First-principles data

Q: What does hybrid DFT (HSE06) give for Sn incorporated on the In sublattice (Sn_In) (site 1 of 4) in intermetallic Mg₂In₉Ga (P4/mmm) (dopant: Sn, 5.56%)?
A: The N(E) within ~0.4 eV of E_F is 0.390 states/eV per atom.

Q: What does DFT (PBEsol) give for a neutral missing Sn atom (v_Sn) in intermetallic Pd₄Cu₃Sn₂ (C2/m) (36-atom supercell)?
A: The N(E) within ~0.4 eV of E_F is 0.348 states/eV per atom.